We ran DFT-HSE06 on the (100) surface of RaPo3 in P4/mbm (12.3 Å film) and found that its calculated minimum vertical band gap is 1.308 eV.
We ran DFT-r2SCAN on Au_Pd (next to 8 Pd and 4 Sn) in SnAgPd2 in No. 123 (1 out of 16) and found that its energy of substitution is 0.6 eV.